Task: estimate the optB88-vdW//rev-vdW-DF2 result for scission of surface-bound Hf(NH)Cl into surface-bound HfCl and NH on the Hf/N termination of HfN(100) (remark: this method puts whole depositions too far uphill).
Answer: energy of reaction with all species adsorbed separately 2.32 eV

Task: estimate the rev-vdW-DF2 on r²SCAN+rVV10 geometries result for the reaction Si-CH3 + CH3OH → Si-OCH3 + CH4 of one molecule with one Si-CH3 bond in organosilicate glass (SiCOH) with one methyl group to three Si (modelled as Si30C10O55H30) (at one 1.83 Å bond picked for a low transition state, with the attacked Si bonded to 3 O and 1 C, and the leaving C to 3 H and 1 Si at angles of 108°, 112° and 113° to the bond) (remark: the same calculation in r2SCAN+rVV10 missed its lab check on reaction energies; the glass is a bond-switching model).
Answer: reaction energy ΔE (from the isolated molecule and bare glass, byproduct released as gas, negative if favorable) -1.20 eV

Q: What does rev-vdW-DF2 give for CCHC(O)O* → CHC* + CO₂* on Pt(111) (remark: not checked against measurements)?
A: The energy of reaction with all species adsorbed separately is 0.20 eV.

Q: What does optB88-vdW//rev-vdW-DF2 give for I transfer to the surface (SiH₂I₂* → SiH₂I* + I*) on the Si-terminated Mo₃Si(110) slab with a preadsorbed Br layer of 7.4 atoms nm⁻² (1.35 nm² cell) (remark: not checked against measurements; the layer rearranges into a higher form than its reference, and a lower one may exist)?
A: The energy of reaction with all species adsorbed separately is 1.25 eV.

Task: estimate the rev-vdW-DF2 result for Mo(HBr)(NH)Br₃* → Mo(NH)Br₃* + HBr* on the Mo/N-terminated β-Mo₂N(001) surface (remark: this method puts whole depositions too far uphill; the program warned about an electronic state).
Answer: energy of reaction with all species adsorbed separately -0.13 eV

Q: What does r²SCAN on r²SCAN+rVV10 geometries give for the reaction Si-O + H2 → Si-H + H-O of one molecule with one Si-O bond in La₂Si₂O₇ (amorphous) (at one 1.64 Å bond picked for a low product, with the attacked Si bonded to 4 O, and the leaving O to 1 Si and 2 La at angles of 96° and 108° to the bond) (remark: the same calculation in r2SCAN+rVV10 missed its lab check on reaction energies; a learned potential made the glass; other bonds change too; the search is unsure in glasses with a metal)?
A: The reaction energy ΔE referenced to the isolated molecule and the bare glass, negative if favorable is 0.50 eV.

Task: estimate the r²SCAN+rVV10//rev-vdW-DF2 result for the reaction HI* → H* + I* on Ru(0001) precovered with 1.3 hfac per nm² (1.59 nm² cell, hfac: hexafluoroacetylacetonate) (remark: not checked against measurements).
Answer: energy of reaction with all species adsorbed separately -2.40 eV

Q: What does optB88-vdW//rev-vdW-DF2 give for the reaction SiH2Cl2* → SiH2Cl* + Cl* on Si-terminated tetragonal WSi2(112) precovered with 4.0 N(CH3)2 per nm² (1.24 nm² cell) (remark: not checked against measurements)?
A: The energy of reaction with all species adsorbed separately is -0.76 eV.

Q: What does RPBE//rev-vdW-DF2 give for dissociation of adsorbed Al(CH₃)F₂ into Al(CH₃)F* and F* on Al-terminated NiAl(100) (remark: this method puts whole depositions too far uphill)?
A: The energy of reaction with all species adsorbed separately is -0.03 eV.

Task: estimate the r²SCAN+rVV10 result for the etch step (*Si)3Si(CH3) + HF(g) + H2O(g) → (*Si)2SiF(CH3) + *SiH + H2O(g) (HF breaking the Si-Si back bond, with H2O as the proton's relay) on Si(111), with one CH3 on each top Si atom (1.15 nm² cell) (remark: not checked against measurements).
Answer: reaction energy E_rxn (separated reactants to separated products, best of the sites sampled) -0.07 eV

Q: What does rev-vdW-DF2 give for *PH₂ → *PH + *H on the Al/Ru-terminated RuAl(110) facet (remark: not checked against measurements)?
A: The energy of reaction with all species adsorbed separately is -0.34 eV.

Task: estimate the rev-vdW-DF2 result for the reaction Mo(CO)* → Mo* + CO* on Mo/Si-terminated tetragonal MoSi2(110) (remark: this method puts whole depositions too far uphill).
Answer: energy of reaction with all species adsorbed separately -0.06 eV

Q: What does r²SCAN+rVV10//rev-vdW-DF2 give for the surface reaction cyclo[CCHCHCHCHCH]* -> cyclo[CCCHCHCHCH]* + H* on the (131) face of C54 TiSi₂, Si/Ti-terminated, in the a < b < c setting (remark: not checked against measurements)?
A: The energy of reaction with all species adsorbed separately is 0.16 eV.

Task: estimate the HSE06-D3(BJ)//r²SCAN+rVV10 result for the reaction O-H* + NbCl5 → O-NbCl4* + HCl (first ligand exchange) on hydroxylated monoclinic HfO₂ (-111) with terminal and bridging OH densities of 2.3 and 2.3 nm⁻² respectively (1.31 nm² cell) (remark: not checked against measurements).
Answer: ΔE from infinitely separated reactants to infinitely separated products for the best of the sites tested -2.51 eV

Task: estimate the optB88-vdW//rev-vdW-DF2 result for HCOOH(ads) → COOH(ads) + H(ads) on Mo(321) at a PhEt precoverage of 1.2 nm⁻² (1.67 nm² cell, PhEt: ethylbenzene) (remark: not checked against measurements).
Answer: energy of reaction with all species adsorbed separately -0.60 eV

Q: What does HSE06-D3(BJ)//r²SCAN+rVV10 with a ωB97M-V cluster correction give for the reaction O-H* + O-Cu(dmap)* → (O)2Cu* + Hdmap (later ligand exchange; following O-H* + Cu(dmap)2 → O-Cu(dmap)* + Hdmap; the grafted Cu is bonded to one O of the surface; dmap = 1-dimethylamino-2-propoxo) on amorphous SiO2 with 4.1 OH per nm² (1.45 nm² cell) (remark: not checked against measurements; may be largely strain; one patch of a glass that a learned potential made)?
A: The reaction energy with products at infinite separation is 2.70 eV, the pre-desorption reaction energy (to adsorbed products) is -0.31 eV and the energy of desorption of the gaseous product is 3.01 eV.

Q: What does RPBE//rev-vdW-DF2 give for the reaction Mo(CH3C(CH2)(CH3)N)((CH3)3CN)* → Mo((CH3)3CN)* + CH3C(CH2)(CH3)N* on Si-terminated Mo5Si3(110) (remark: this method puts whole depositions too far uphill)?
A: The energy of reaction with all species adsorbed separately is 0.50 eV.

Task: estimate the r²SCAN+rVV10//rev-vdW-DF2 result for the reaction Al(CH3CH(CH2)CH3)3* + CuI* → Al(CH3CH(CH2)CH3)3I* + Cu* on Al/Cu-terminated η2-CuAl(001) (axes b < c < a) (remark: this method puts whole depositions too far uphill; a pose with a barely broken bond is lower).
Answer: energy of reaction with all species adsorbed separately 0.85 eV

Task: estimate the rev-vdW-DF2 result for SiH₂OC(CH₃)(CHC(CH₃)(O))* → acac* + SiH₂* on Co/Si-terminated CoSi₂(110) (acac: acetylacetonate) (remark: not checked against measurements).
Answer: energy of reaction with all species adsorbed separately 0.26 eV

Task: estimate the optB88-vdW//rev-vdW-DF2 result for the reaction CHCCHCCH* → CHCCHCC* + H* on Ir(100) (remark: not checked against measurements).
Answer: energy of reaction with all species adsorbed separately 0.32 eV

Q: What does rev-vdW-DF2 give for the dissociation of adsorbed CHCCHCHCHC into adsorbed CHCHCHC and CHC on Ni/Si-terminated NiSi(010) (lattice parameters b < a < c) (remark: not checked against measurements; the surface itself rearranges)?
A: The energy of reaction with all species adsorbed separately is 0.63 eV.

Q: What does HSE06-D3(BJ)//r²SCAN+rVV10 give for the etch step (*Ge)GeCl3 → *GeCl + GeCl2(g) (GeCl2 leaving) on Ge(111):H (1 H per top Ge) (1.25 nm² cell) (remark: not checked against measurements)?
A: The reaction energy to the pre-desorption adsorbed state is 0.60 eV.

Q: What does r²SCAN+rVV10 give for the reaction Hf-O + CH3OH → Hf-OCH3 + H-O of one molecule with one Hf-O bond in amorphous HfSiO4 (at one 2.19 Å bond picked as typical, with the attacked Hf bonded to 7 O, and the leaving O to 1 Si and 2 Hf at angles of 87° and 136° to the bond) (remark: this method missed its lab check on reaction energies; a learned potential made the glass; other bonds change too; the search is unsure in glasses with a metal; the attacked bond doesn't fully break)?
A: The reaction energy ΔE referenced to the isolated molecule and the bare glass, negative if favorable is 0.17 eV.

Q: What does rev-vdW-DF2 give for HCHO* → CH₂* + O* on EtCp-precovered Rh(111) (1.9 EtCp/nm²) (1.57 nm² cell) (remark: not checked against measurements)?
A: The energy of reaction with all species adsorbed separately is -0.20 eV.